Computed values

Formula; Symmetry; System; Functional; Remark; Result
BiVO2F6; Amm2; -; hybrid DFT (HSE06); -; calculated band gap 3.4 eV
Au3BaLaZn; P21/m; -; DFT (r2SCAN); -; "mass density 9.93 g/cm³; energy above the convex hull of competing phases -10 meV/atom; energy of cohesion 3.73 eV per atom; total DOS at the Fermi energy 0.64 per eV per atom"
Ba3SSn; Pnma; H in an interstitial position (H_i); the study of a defect (r2SCAN+rVV10, against HSE06's band edges); -; defect formation energy (DFE) with E_F at the center of the band gap, under defect-favoring growth conditions 0.39 eV
BiInO4; P2/c; -; r2SCAN+rVV10; -; "shear modulus 59 GPa; modulus of elasticity in tension 157 GPa"
Mg2O4Pb; Imma; -; hybrid DFT (HSE06); -; calculated band gap 2.5 eV
B30CrNb14; P6/mmm; (10-12) slab; DFT (r2SCAN); -; workfunction 4.2 eV
Ba3Fe2O9Te; P63/mmc; -; DFT (PBEsol); -; bulk modulus B 126 GPa
MgSi2O5; Ima2; -; HSEsol; -; formation energy from the elements -3.0 eV per atom
LiGaAl2As2Se2; P-4m2; -; r2SCAN+rVV10; -; formation energy from the elements -0.9 eV per atom
As2Cs4Li2SiTe2; P2/c; -; r2SCAN+rVV10; -; "mass density 4.23 g/cm³; energy above the convex hull of competing phases 87 meV/atom; energy of cohesion 2.92 eV per atom"
orthorhombic antiperovskite Ba3GeO; -; (100) slab; DFT (r2SCAN); on (100), C next to Ba, H to Ba and O; "r²SCAN barrier height E_b for dissociative chemisorption of gaseous CH4 0.67 eV; DFT-r2SCAN reaction barrier for CH4 dissociation from the adsorbed molecular precursor 0.77 eV; transition-state energy E_TS for dissociative adsorption of CH4 (r²SCAN) 0.67 eV"
Al4BFGaHNa8O26Si6; P1; -; hybrid DFT (HSE06); -; calculated band gap 5.0 eV
Ti6InGa; Pm-3; -; DFT (PBEsol); -; "shear modulus 62 GPa; modulus of elasticity in tension 159 GPa"
AlCo2SiTi2; P21/m; (10-1) slab; DFT (r2SCAN); -; surface energy 2.0 J/m^2
Pd7Se2; P21/c; (113) slab; DFT (r2SCAN); -; surface energy 1.0 J/m^2
Ba7O17V4; R-3m; -; hybrid DFT (HSE06); -; calculated smallest direct gap 4.67 eV
tungsten diselenide; P63/mmc; Br atom occupying a Se lattice site (BrSe); the study of a defect in HSE06 (in r2SCAN+rVV10's lattice); -; "bromine donor binding energy below the conduction band edge with the HSE06 hybrid functional 0.24 eV; HSE06 energy separation between the deepest defect level and the nearest band edge 0.24 eV"
Li2N2Ti; Ibca; (101) slab; DFT (r2SCAN); -; surface energy 1.7 J/m^2
MnNi2; C2/m; (401) slab; DFT (r2SCAN); -; surface energy 2.1 J/m^2
H2OZn; P21; (100) slab; r2SCAN+rVV10; -; surface energy 0.5 J/m^2
CuPdVO6; P-421m; -; r2SCANh; -; V/N 10 Å3/atom
CoPt; R-3m; (0001) slab; DFT (r2SCAN); -; surface energy 1.0 J/m^2
AgAsMoO6; Pna21; -; hybrid DFT (HSE06); -; "calculated smallest direct gap 3.30 eV; calculated fundamental gap including spin–orbit effects 3.17 eV"
C5Hf4Ta2; C2/m; -; DFT (r2SCAN); -; "mass density 13.17 g/cm³; energy above the convex hull of competing phases 25 meV/atom; energy of cohesion 8.18 eV per atom; total DOS at the Fermi energy 0.25 per eV per atom"